DFT results

Formula; Space group; Method; ε_∞; ε_ion; Refractive index n; Optical birefringence; R (below E_g); Electronic part of the polarisability (α_el) [Å³ per formula unit]
BaAg2RuF8 (barium silver ruthenium fluoride); P2/m; r2SCAN and HSE06; 2.72; 5.46; 1.65; 0.064; 0.060; 16.4